Calculated properties

surface reaction H2O_ads + Cl_ads → HCl_ads + OH_ads on Al-terminated Al3Ti(110) by RPBE//rev-vdW-DF2 (remark: a lower minimum lies just before the saddle) => activation energy relative to the separately adsorbed reactants 0.63 eV
the gas-phase ion-pair formation e⁻ + SiH(OSiH3) → SiH⁺ + SiH3O⁻ + e⁻ by r²SCAN-D4//ωB97X-D3(BJ) (remark: not checked against measurements) => thermodynamic threshold (T = 0 K) 10.16 eV
the gas-phase dissociative electron attachment e⁻ + Bi(OH) → Bi + OH⁻ by B2GP-PLYP-D3(BJ)//ωB97X-D3(BJ) (remark: not checked against measurements) => thermodynamic threshold (T = 0 K) 1.01 eV
bare Ru(0001), RuO4 adsorbed on a full inhibitor layer of N,N-dimethylaniline (bound by PhNMe2 → C8H10N* + ½ H2; 1.9 per nm²), 1.57 nm² cell by r²SCAN+rVV10 => closest O···Ru contact, O of the molecule to Ru of the surface 1.97 Å, height of the precursor's Ru relative to the undisturbed layer's topmost non-H atom 0.4 Å, adsorbate net charge from Bader analysis -1.22 e
gas-phase ion-pair formation e⁻ + AlCl3(thf) → AlCl3⁻ + THF⁺ + e⁻, thf: tetrahydrofuran by r²SCAN-D4//ωB97X-D3(BJ) (remark: not checked against measurements) => thermodynamic threshold (T = 0 K) 9.04 eV
clean Si(001)-2×1, reaction C2H2(g) → C2H2* (addition to dangling bonds; one C atom bonds to each site) at neighbouring atoms of two dimers in one row (bare Ge and bare Ge), 2.36 nm² cell by rev-vdW-DF2//r²SCAN+rVV10 (remark: r2SCAN+rVV10 missed its lab check on barriers; a state with two lone dangling bonds may have a lower, spin-polarized form) => activation energy from the adsorbed state 0.20 eV, ETS relative to separated reactants -0.28 eV, activation energy for the back reaction 1.25 eV
amorphous 5:1:3 indium-gallium-zinc oxide, O atom (bonded to 2 In and 2 Zn; 3.66 Å from the defect) at interstitial H (charge +1; as a hydroxyl; nearest metals In at 2.5 Å, In at 2.5 Å, In at 3.0 Å, In at 3.0 Å and In at 3.0 Å) by HSE06 on r²SCAN geometries (remark: such values missed their lab check; a learned potential made the glass) => NQCC C_Q for ¹⁷O 2.51 MHz
4H-SiC(0001) surface functionalized with one OH at each top-layer Si site, Hf atom (in C8H25HfN4; bonded to 4 N, and to O of the surface) of reacted Hf(NMe2)4 (turned into C8H25HfN4 (with H from the slab, on O)), at a coverage of 1.02/nm² by HSE06 ΔSCF on r²SCAN+rVV10 geometries (remark: not checked against measurements; an idealized termination; other products may be lower; less sure for a transition metal in a compound) => Hf 4f7/2 chemical shift ΔEB relative to Hf with 4 N nearest neighbours in Hf(NMe2)4 vapour 0.68 eV
reaction Ta((CH3)3CN)(N(CH3)2)3(g) + 2 SiCl4(g) + 1/2 H2(g) → TaSi2(s) + CH3C(CH2)CH3(g) + 2 CH3NCH2(g) + 2 HCN(g) + 8 HCl(g) by r²SCAN+rVV10//rev-vdW-DF2 (remark: this method missed its lab check, putting depositions too far uphill) => ΔEel for the reaction 13.82 eV, Gibbs free energy change at 200 °C for gaseous reactants and products each at 1 bar 5.97 eV, Gibbs free energy change at 300 °C for gaseous reactants and products each at 1 bar 4.56 eV, Gibbs free energy change at 400 °C for gaseous reactants and products each at 1 bar 3.14 eV
corundum (aluminum oxide), Cu substituting for Al (Cu(Al)), charge +1, spin 1/2, about C1 symmetry, nucleus: Cu with 6 O at 1.86 to 1.99 Å, part of the defect and with the most spin by HSE06 (remark: transition-metal guests' couplings missed their lab check; the orbital term is left out, and may be large) => axial hyperfine parameter b of copper-63 (A∥ = a_iso + 2b) -150 MHz
wurtzite GaN with 33.3% Er on the cation sublattice, no applied stress, one SQS realization with cell contents Ga32Er16N48 by r2SCAN (remark: the same calculation in HSE06 missed its lab check; 4f levels left out) => computed energy gap (counting any defect levels) 2.32 eV
a free-standing (101) film of 8 cation layers cut from polar orthorhombic (Pca21) Hf0.5Zr0.5O2, polar axis c, Hf and Zr in alternate planes, with 5 H2O taken up on each face per 37 Å² cell by r²SCAN+rVV10 (remark: not checked against measurements; includes the effect of the field from its faces' net charge) => surface excess energy per unit area relative to the parent crystal and gaseous H2O at 0 K, averaged over both sides -0.672 J/m^2, E_rel w.r.t. monoclinic P21/c bulk and H2O(g) at 0 K -154.2 meV per cation